First-principles data

| Formula | System | Method | Remark | ε(-1/-2) − E$_{VBM}$, In$_{0.5}$Ga$_{0.5}$As [eV] |
|---|---|---|---|---|
| C on As's site with added H near the interface of Al2O3 on As-terminated In0.5Ga0.5As(001) | d = 3.8 Å into In$_{0.5}$Ga$_{0.5}$As, interface 1: upper As-term. In$_{0.5}$Ga$_{0.5}$As(001)/Al$_{2}$O$_{3}$ | TASK | one site in one model; a metastable level in HSE06; the same calculation in HSE06 missed its lab check | 0.81 |